Calculated properties

When a neutral Al-site vacancy (site 5 of 5) in Al5 In3 P6 Sb2 (space group No. 8) (48-atom supercell) is calculated with MS1, the electronic density of states near the Fermi level (within about 0.4 eV) is 0.185 states/eV per atom.
When YRh2GaSi (space group P4/nmm) is calculated with r2SCAN+SOC, the electronic density of states near the Fermi level (within about 0.4 eV) is 0.542 states/eV per atom.
When Ag substituting for Mn in Mn3Al10 (space group P63/mmc) (1 in 6) is calculated with HSE03, the electronic density of states near the Fermi level (within about 0.4 eV) is 0.374 states/eV per atom, the spin polarisation of the electronic states near the Fermi level is -5.66 %, the net magnetic moment of the simulation cell (spin only) is 15.72 Bohr magnetons and the largest single-site spin moment (m_max) is 3.570 Bohr magnetons.
We ran r2SCAN+rVV10 on Ba3 Fe2 O9 Ru1 (space group No. 164) and found that its electronic density of states near the Fermi level (within about 0.4 eV) is 0.195 states/eV per atom, its spin polarisation of the electronic states near the Fermi level is 36.79 % and its largest single-site spin moment (m_max) is 3.655 Bohr magnetons.
We ran HSE06 on Al at the Rh position in L12 NbRh3 (doped with 16.7% aluminum) and found that its electronic density of states near the Fermi level (within about 0.4 eV) is 0.414 states/eV per atom.
We ran LDA on Ir1 Sc1 Ti1 (space group No. 62) and found that its electronic density of states near the Fermi level (within about 0.4 eV) is 0.962 states/eV per atom.
We ran PBEsol on Ni at the vanadium position in L12 VCo3 (on 1 of 8 sublattice sites) and found that its electronic density of states near the Fermi level (within about 0.4 eV) is 1.211 states/eV per atom, its spin polarisation of the electronic states near the Fermi level is -8.73 %, its net magnetic moment of the simulation cell (spin only) is 5.386 Bohr magnetons and its largest single-site spin moment (m_max) is 0.758 Bohr magnetons.
When a neutral Cu-on-Ag antisite (site 3 of 3) in Ag6Cu (space group I4/mmm) (35-atom cell) is calculated with r²SCAN, the electronic density of states near the Fermi level (within about 0.4 eV) is 0.265 states/eV per atom.
When Cu substituting for Zn (8-fold site) in BaMg6Zn4 (space group P-6m2) (1 in 12) is calculated with r²SCAN, the electronic density of states near the Fermi level (within about 0.4 eV) is 0.402 states/eV per atom.
We ran TASK on Ag1 Ba2 Pt3 Sn4 (space group No. 115) and found that its electronic density of states near the Fermi level (within about 0.4 eV) is 0.419 states/eV per atom.
We ran r²SCAN on a neutral Al-on-Ir antisite in Al3 Hf2 Ir1 (space group No. 194) (36-atom supercell) and found that its electronic density of states near the Fermi level (within about 0.4 eV) is 0.685 states/eV per atom.
When Ca2Ir4Ga3Sn (space group P-4m2) is calculated with TM, the electronic density of states near the Fermi level (within about 0.4 eV) is 0.421 states/eV per atom.
We ran SCAN+rVV10 on Fe substituting for Zr in ZrS (space group P4/nmm) (1 in 16) (remark: doubtful: the cells may differ in a second way, such as a distortion that only some of them made, so their differences needn't come from the stated change) and found that its electronic density of states near the Fermi level (within about 0.4 eV) is 0.475 states/eV per atom.
When a neutral H interstitial defect in C3 Hf5 N3 Zr1 (space group No. 156) (36-atom supercell) is calculated with r2SCAN+SOC, the electronic density of states near the Fermi level (within about 0.4 eV) is 0.206 states/eV per atom.
We ran r²SCAN on Si substituting for Ge (site 2 of 3) in HoCr6Ge6 (space group P6/mmm) (5.56% Si) (remark: doubtful) and found that its electronic density of states near the Fermi level (within about 0.4 eV) is 0.743 states/eV per atom.
When Hf at the Nb position (16-fold site) in Be3 Nb1 (space group No. 166) (on 1 of 12 sublattice sites) is calculated with AM05 (remark: doubtful: the average over energy may be far from the value at the Fermi level itself, and can even change the other way), the electronic density of states near the Fermi level (within about 0.4 eV) is 0.351 states/eV per atom.
We ran PBEsol on P at the As position in As1 Ba1 Ga1 Rh2 (space group No. 107) (on 1 of 5 sublattice sites) and found that its electronic density of states near the Fermi level (within about 0.4 eV) is 0.353 states/eV per atom.
When a neutral Mg-site vacancy in In1 La1 Mg1 Sc1 (space group No. 216) (32-atom supercell) is calculated with HSE06, the electronic density of states near the Fermi level (within about 0.4 eV) is 0.598 states/eV per atom.
We ran HSE06 on As at the Ge position in Al1 Ge1 Ta6 (space group No. 200) (on 1 of 4 sublattice sites) and found that its electronic density of states near the Fermi level (within about 0.4 eV) is 0.851 states/eV per atom.
We ran BEEF-vdW on Cd at the Al position in Al1 Cr1 Cu1 (space group No. 129) (on 1 of 8 sublattice sites) and found that its electronic density of states near the Fermi level (within about 0.4 eV) is 0.496 states/eV per atom.
We ran r²SCAN on Ge at the Sn position in N1 Sn1 Zr3 (space group No. 63) (on 1 of 6 sublattice sites) and found that its electronic density of states near the Fermi level (within about 0.4 eV) is 0.454 states/eV per atom.
When Pb at the Hf position in 1T-hafnium ditelluride (on 1 of 9 sublattice sites) is calculated with rVV10, the electronic density of states near the Fermi level (within about 0.4 eV) is 0.350 states/eV per atom.
When N1 O1 Ti6 (space group No. 163) is calculated with r²SCAN, the electronic density of states near the Fermi level (within about 0.4 eV) is 0.607 states/eV per atom.
We ran HSE06 on Ga at the Al position (site 1 of 3) in Al4 Ca2 Cu1 Pt3 (space group No. 21) (on 1 of 12 sublattice sites) and found that its electronic density of states near the Fermi level (within about 0.4 eV) is 0.371 states/eV per atom.